{"compound": "Ag2ZnPtO4", "space_group": "P2/m", "method": "HSE06 hybrid DFT", "magnetic moment per atom [μB/atom]": 0.0}
{"compound": "IrRe6B3", "space_group": "No. 186", "method": "r2SCAN meta-GGA", "magnetic moment per atom [μB/atom]": 0.0}
{"compound": "HoAlB4", "space_group": "P6/mmm", "method": "r2SCAN meta-GGA", "remark": "4f moments left out", "magnetic moment per atom [μB/atom]": 0.0}
{"compound": "SbNOF6", "space_group": "No. 199", "method": "r²SCAN+rVV10", "magnetic moment per atom [μB/atom]": 0.0}
{"compound": "Ca3Sc4O8", "space_group": "R-3m", "method": "HSE06 hybrid DFT", "magnetic moment per atom [μB/atom]": 0.0}
{"compound": "TiNF", "space_group": "No. 59", "method": "r²SCAN+rVV10", "magnetic moment per atom [μB/atom]": 0.0}
{"compound": "Nb6Ta3H5O7", "space_group": "No. 123", "method": "r2SCAN meta-GGA", "magnetic moment per atom [μB/atom]": 0.0}
{"compound": "CuSrPH", "space_group": "No. 129", "method": "r²SCAN+rVV10", "magnetic moment per atom [μB/atom]": 0.0}
{"compound": "InZnKAs2", "space_group": "No. 62", "method": "HSE06+D3", "magnetic moment per atom [μB/atom]": 0.0}
{"compound": "RhAlAu2O4", "space_group": "No. 164", "method": "r2SCAN meta-GGA", "magnetic moment per atom [μB/atom]": 0.0}
{"compound": "Ga3Ir3NbTa2Li3", "space_group": "No. 156", "method": "r2SCAN meta-GGA", "magnetic moment per atom [μB/atom]": 0.0}
{"compound": "IrMg2", "space_group": "No. 139", "method": "rev-vdW-DF2", "magnetic moment per atom [μB/atom]": 0.0}
{"compound": "BeCu2SiS4", "space_group": "No. 121", "method": "r2SCAN meta-GGA", "magnetic moment per atom [μB/atom]": 0.0}
{"compound": "CuGaSi2As4", "space_group": "I-42m", "method": "HSE06 hybrid DFT", "magnetic moment per atom [μB/atom]": 0.0}
{"compound": "LiGa6Si", "space_group": "Cmce", "method": "r²SCAN+rVV10", "magnetic moment per atom [μB/atom]": 0.0}
{"compound": "ordered In0.2Ga0.8N", "space_group": "No. 119", "method": "r2SCAN meta-GGA", "magnetic moment per atom [μB/atom]": 0.0}
{"compound": "InSBr", "space_group": "No. 14", "method": "HSE06 hybrid DFT", "magnetic moment per atom [μB/atom]": 0.0}
{"compound": "Sc3La2S6", "space_group": "No. 12", "method": "r²SCAN+rVV10", "magnetic moment per atom [μB/atom]": 0.0}
{"compound": "LaPr4GaH4", "space_group": "P-3m1", "method": "DFT (PBEsol)", "remark": "4f moments left out", "magnetic moment per atom [μB/atom]": 0.0}
{"compound": "HgCaSiS4", "space_group": "No. 40", "method": "r²SCAN+rVV10", "magnetic moment per atom [μB/atom]": 0.0}
{"compound": "TaSbO4", "space_group": "No. 33", "method": "r²SCAN+rVV10", "magnetic moment per atom [μB/atom]": 0.0}
{"compound": "AlW2Ta3", "space_group": "No. 123", "method": "r2SCAN meta-GGA", "magnetic moment per atom [μB/atom]": 0.0}
{"compound": "Al2LaN3", "space_group": "No. 36", "method": "r2SCAN meta-GGA", "magnetic moment per atom [μB/atom]": 0.0}
{"compound": "Hf6O2N", "space_group": "P-31m", "method": "r2SCAN meta-GGA", "magnetic moment per atom [μB/atom]": 0.0}
{"compound": "Nb2Si2P5", "space_group": "No. 160", "method": "r²SCAN+D4", "remark": "the magnetic order is undecided", "magnetic moment per atom [μB/atom]": 0.0}
{"compound": "HgBr2", "space_group": "R-3m", "method": "r²SCAN+rVV10", "magnetic moment per atom [μB/atom]": 0.0}
{"compound": "Ta5RhO14", "space_group": "No. 2", "method": "r²SCAN+rVV10", "magnetic moment per atom [μB/atom]": 0.0}
{"compound": "Al3SiS6", "space_group": "P-6", "method": "r2SCAN meta-GGA", "magnetic moment per atom [μB/atom]": 0.0}
{"compound": "Al3Cu2Dy", "space_group": "No. 191", "method": "r2SCAN meta-GGA", "remark": "4f moments left out", "magnetic moment per atom [μB/atom]": 0.0}
{"compound": "K2CdSnTeSeS2", "space_group": "Cc", "method": "r²SCANh", "magnetic moment per atom [μB/atom]": 0.0}
{"compound": "In3CaSe4", "space_group": "No. 221", "method": "r²SCAN+rVV10", "magnetic moment per atom [μB/atom]": 0.0}
{"compound": "NiPt2In6", "space_group": "I4/mmm", "method": "r2SCAN meta-GGA", "magnetic moment per atom [μB/atom]": 0.0}